Task: estimate the PET-MAD-S 1.6 (machine-learned potential) result for MgZn<sub>2</sub>O<sub>3</sub> (#139).
Answer: directionally averaged lattice thermal conductivity κ<sub>L</sub> at 300 K 13.12 W m-1 K-1, 300 K lattice thermal conductivity (LTC) transverse to the c axis 14.30 W m-1 K-1 and average κ<sub>L</sub> at 300 K (isotopically pure) 13.33 W m-1 K-1

Q: What does PET-OMat-S (machine-learned potential) give for B<sub>3</sub>P<sub>2</sub>Sb (#156)?
A: The directionally averaged lattice thermal conductivity κ<sub>L</sub> at 300 K is 113.3 W m-1 K-1, the 300 K lattice thermal conductivity (LTC) transverse to the c axis is 140.2 W m-1 K-1, the lattice contribution to the c-axis thermal conductivity at 300 K is 59.56 W m-1 K-1 and the average κ<sub>L</sub> at 300 K (isotopically pure) is 127.4 W m-1 K-1.

Task: estimate the PET-OMAD-S (machine-learned potential) result for Cd<sub>2</sub>HgTe<sub>3</sub> (#44).
Answer: directionally averaged lattice thermal conductivity κ<sub>L</sub> at 300 K 1.530 W m-1 K-1 and average κ<sub>L</sub> at 300 K (isotopically pure) 1.537 W m-1 K-1

Q: What does PET-MAD-S 1.6 (machine-learned potential) give for B4 MgSe ((10-10)-plane biaxial strain: -1.2%)?
A: The directionally averaged lattice thermal conductivity κ<sub>L</sub> at 300 K is 21.71 W m-1 K-1, the 300 K lattice thermal conductivity (LTC) transverse to the c axis is 20.55 W m-1 K-1, the lattice contribution to the c-axis thermal conductivity at 300 K is 24.04 W m-1 K-1 and the average κ<sub>L</sub> at 300 K (isotopically pure) is 23.76 W m-1 K-1.